Computed values

binary-encounter-Bethe (BEB) theory on G0W0 levels//ωB97X-D3(BJ) gives gaseous GeH(OMe)3 (name: trimethoxygermane) (remark: not checked against measurements) an electron-impact TICS at 12 eV of 0.346 Å², an electron-impact TICS at 15 eV of 1.72 Å², an electron-impact TICS at 20 eV of 5.35 Å², an electron-impact TICS at 30 eV of 11.1 Å², an electron-impact TICS at 50 eV of 16.2 Å² and an electron-impact TICS at 70 eV of 17.5 Å².
a collision-limit estimate on r²SCAN-D4//PBE0-D3(BJ) gives the gas-phase reaction Cr(CO)5(PF3) → Cr(CO)4(PF3) + CO (remark: not checked against measurements) a log10 of an upper bound on the high-pressure rate constant in s⁻¹ at 200 °C of -2.9, a log10 of an upper bound on the high-pressure rate constant in s⁻¹ at 300 °C of 0.8 and a log10 of an upper bound on the high-pressure rate constant in s⁻¹ at 400 °C of 3.4.